First-principles data

## rhombohedral Cd3Hg2SSe4 (R3m, No. 160)
BEEF-vdW results
cell volume per atom: 30 Å3/atom

## orthorhombic In2PdClBr3 (Amm2, No. 38)
r2SCAN meta-GGA results
density: 4.362 g/cm^3
average distance from each atom to its closest neighbor: 2.654 Å
length of lattice vector a: 4.272 Å
cell parameter along the b axis: 10.23 Å
unit cell dimension c: 10.64 Å
average of the 8 shortest interatomic distances from the In site: 3.380 Å